DFT results

KNaNbOF5 [P4/nmm, no. 129]
functional: r2SCAN
hole Fröhlich coupling constant: 21.6
mean LO phonon frequency ω_LO: 43 meV

Ca5SnTe6 [C2/m]
functional: r²SCAN+rVV10 and r²SCAN
hole Fröhlich coupling constant: 2.18
polaron binding energy for holes: 49 meV
polaron mass for holes: 1.8 m₀
mean LO phonon frequency ω_LO: 22 meV

Ba2PrSbO6 [R-3, no. 148]
functional: r2SCAN
hole Fröhlich coupling constant: 7.19
mean LO phonon frequency ω_LO: 53 meV

LaInGeS4 [P21, no. 4]
functional: r²SCAN+rVV10 and r²SCAN
hole Fröhlich coupling constant: 2.16
polaron binding energy for holes: 52 meV
polaron mass for holes: 1.2 m₀
mean LO phonon frequency ω_LO: 23 meV